formula, system, theory, remark, surface-normal component of the infrared intensity per cell [km/mol]
(2×1)-reconstructed Si(100) surface with each dimer atom capped by a single H, "band of the bend of CH bonded to two C and Ru (mixed with the C-C stretch of CH bonded to two C and Ru; the 4th highest in wavenumber of 6 such; 2 modes per cell) at the reacting site after the step Si-H* + RuCp2 → Si-Ru(C5H5)* + CpH, 1.2 nm² cell", r²SCAN+rVV10, "not checked against measurements; this method's intensities are noisy on Si and Ge, and weak ones by twofold or more; the product may have lower forms", 2.5
"hydroxylated α-cristobalite SiO2(101) (single silanols, 4.9 OH/nm²)", "band of the bend of OH bonded to Ga and Si (one mode per cell) at the reacting site after the step O-H* + GaMe3 → O-GaMe2* + CH4, 1.6 nm² cell", rev-vdW-DF2, not checked against measurements; the product may have lower forms, 55